First-principles data

[r²SCAN+rVV10] PbZnTe2 (space group R3m): magnetic moment = 0.00 μB per atom